formula  symmetry  system  functional  remark  result
clean W(110)  -  O atom (in ClMoO2; bonded to Mo, and to W of the surface; one of 2 alike) of reacted MoO2Cl2 (split into ClMoO2 (on W) and Cl (on W)), at a coverage of 0.88/nm²  r2SCAN ΔSCF on r2SCAN+rVV10 geometries  its lab check passed, but had no case like this; other products may be lower  O 1s BE (vs. EF, one-point calibration to experiment) 529.97 eV
gas-phase ion-pair formation e⁻ + MeOH → CH3⁺ + OH⁻ + e⁻  -  parent molecule: methanol  PBE0-D3(BJ)//ωB97X-D3(BJ)  not checked against measurements  thermochemical onset at 0 K 12.22 eV
gaseous TeOCl  -  name: chlorooxotellurium  ωB97M-V//ωB97X-D3(BJ)  not checked against measurements  ionisation energy (vertical) 9.30 eV; adiabatic ionization energy (AIE) 9.21 eV; VEA 2.00 eV
reaction Mo((CH3)3CN)2(N(CH3)2)2* → Mo((CH3)3CN)2(N(CH3)2)* + N(CH3)2* on Si-terminated tetragonal MoSi2(112) precovered with 15.7 Si per nm²  -  slab cell with a surface area of 1.65 nm²  RPBE//rev-vdW-DF2  the surface itself rearranges; the layer rearranges into a lower form than its reference; the search may have missed a lower arrangement of the layer; the layer is metastable; the clean surface was searched harder than the layer; it binds differently on the clean surface  ΔEa,app (covered − clean), with gas-phase reference states -0.14 eV
wurtzite-type GaN with lutetium substituted on 50% of the cation sites  -  σ = 0, monodomain, single SQS configuration, Ga24Lu24N48  r2SCAN+rVV10  this method missed its lab check  piezo coefficient d33 34.2 pm/V; piezo coefficient d31 -13.3 pm/V; piezo coefficient d15 -2.8 pm/V; clamped-film piezoelectric coefficient d33,f along c 14.47 pm/V
polar orthorhombic hafnium oxide  Pca2_1, orthorhombic  Si_Hf-Si_Hf, minimum-energy configuration at every charge state  DD-r2SCAN  not checked against measurements  lowest diagonal component of the elastic dipole tensor in its principal axes, for charge state -2 and a Fermi level at the valence band edge (positive if it swells the crystal) 11.5 eV; intermediate principal double-force moment of the defect (elastic dipole, positive = expansive), charge -2, Fermi level at the top of the valence band 15.6 eV; largest principal elastic dipole component, q = -2, Fermi level referenced to and set at the VBM (positive sign for lattice dilation) 16.9 eV
4H-SiC  P63mc  interstitial O next to interstitial O, 4H polytype, charge 0, Cs symmetry, local vibrational mode: the 2nd highest of 4  r2SCAN  -  kinetic energy fraction of the mode localized on a C neighbor at 1.39 Å from the defect O 0.43; fraction of the mode's kinetic energy on the defect O atom that is farther from its nearest C 0.30; fraction of the mode's kinetic energy on the defect O atom that is closer to its nearest C 0.18; polar angle of the atomic motion, measured from c, for the defect O with the larger minimum O–C separation 84 degrees
the aqueous cleavage of the Si-N bond of Si(NH2)F2-NHSiH3 (a cluster model of silicon nitride) by water  -  3 further explicit waters, in pure water, associative path  r2SCAN-D4/SMD//B3LYP-D4  this method missed its lab check; probably overstates the barrier, as another protonated group would leave first; another path, with a much lower barrier, may be taken instead; ωB97M-V's Si-N barriers are far below those from measured etch rates  Gibbs free energy of activation ΔG‡ at 25 °C for the greatest climb from the reactants or any previously reached minimum 46.0 kJ mol⁻¹; log10 of the Eyring rate constant per bond (s⁻¹) in pure water at 25 °C 4.7
O migration toward the Al/Sc-terminated (111) face of Al3Sc from just beneath it  -  oxygen at 1.1 atoms/nm², resurfacing from the most favorable site at most 2.15 Å deep to the most favorable surface site  rev-vdW-DF2  not checked against measurements  overall energy barrier without zero-point correction 0.37 eV; ZPE correction to the activation energy -0.02 eV; pre-exponential factor at 300 °C 7.1e+12 s⁻¹
wurtzite-type Zn0.67Mg0.33O(0001) capacitor with N-terminated NbN(111) electrodes at zero bias  -  film thickness 8 cation planes, less abundant cation ordered in zigzag chains, rock-salt-structured NbN strained in-plane to match the film, atomically sharp interfaces, single-domain state  PBEsol with a finer k-mesh on r2SCAN+rVV10 geometries  the same calculation in HSE06 missed its lab check; an electrode reconstructed; a band edge is near the Fermi level in r2SCAN+rVV10, so carriers may spill into the film  conduction-band offset from the electrode Fermi level (P away from the interface) -0.20 eV; electron barrier height for polarization directed toward the interface -0.03 eV; hole SBH at the interface on the tail side of the polarization vector 1.83 eV; hole Schottky barrier height with polarization pointing toward the interface 1.66 eV
vacuum-separated Hf0.5Zr0.5O2 (001) slab containing 8 cation planes and constructed from the tetragonal structure (space group P42/nmc)  -  indexed on a 3.6 × 3.6 × 5.2 Å cell, Hf and Zr in alternate planes, in-plane lattice relaxed, with areas as cut, bare  LDA on r2SCAN+rVV10 geometries  not checked against measurements; the film left that phase as it relaxed, and what it became depends on the search  slab energy in excess of the bulk crystal divided by the total area of both surfaces 1.196 J/m2; E_rel (reference: bulk monoclinic P21/c) 323.7 meV per cation; magnitude of the vacuum-level offset between the two faces 0.01 eV
one N atom replacing one O atom in a-InGaZnO4 cooled at a rate of 270 K ps⁻¹  -  O site originally coordinated by two Zn at 1.87 and 1.98 Å and two In at 2.08 and 2.22 Å  HSE06  a learned potential made the glass; not checked against measurements, and a related check on crystals missed; a single hole may be bound too weakly; one site in one model; includes a lasting rearrangement of the glass  correlation energy U -0.60 eV
Ca-substituted perovskite SrTiO3 (4 Ca on Sr sites per 8 formula units)  -  one quasi-random cell, (110) film clamped to the lattice of SrRuO3, space group P1, pseudocubic axes a ≤ b  PBEsol  the same calculation in r2SCAN+rVV10 missed its lab check; the perovskite cell's tilts and polarity may come from its cation order; functionals give different space groups; for one orientation of the dopants; the cell is polar, so this may be a frozen ferroelectric's response; r2SCAN+rVV10 missed a lab check of how strain shifts anatase's soft mode; omits the quantum motion that keeps real SrTiO3 non-polar  soft TO mode frequency for E ∥ a 46 cm⁻¹; polar soft-mode frequency ωSM along b 66 cm⁻¹; c-axis soft-mode frequency 46 cm⁻¹; Δε_soft/ε_ion along a 0.54; soft-mode fraction of the ionic dielectric constant along b 0.15; Δε_soft/ε_ion along c 0.30
a-Si3N4 surface model with 4.3 NH2 sites and 4.3 NH sites per nm²  -  etch step (*N)2SiF2 + HF(g) → (*N)SiF3 + *NH (HF breaking the Si-N back bond; once the site has reacted with 1 HF), cleavage of the 1.73 Å bond of the Si initially coordinated by F at 1.59 and 1.61 Å and N at 1.73 and 1.75 Å, cell area 1.16 nm²  r2SCAN+rVV10  its edge-sharing tetrahedra may be unusually reactive; one patch of a glass that a learned potential made; one site of one small amorphous model; the surface is metastable, as it has a lower form  Δμz per cell (surface with adsorbed products − initial surface, z pointing out of the surface) 0.02 e Å
the reaction C2H5* → CH3* + CH2* on Si-terminated Mo3Si(110)  -  -  r2SCAN+rVV10//rev-vdW-DF2  not checked against measurements  surface reaction energy ΔE, each adsorbate in its own cell 0.31 eV
beta-gallium sesquioxide  C2/m, no. 12  Tc substituting for Ga, Ga site with 6 O ligands, mean bond length 2.00 Å, net spin moment 3 μB when the charge is +1 and 2 μB when it is 0  r2SCAN  this method missed its lab check  (+/0) CTL above the VBM 2.88 eV; (+/0) CTL below the CBM 0.14 eV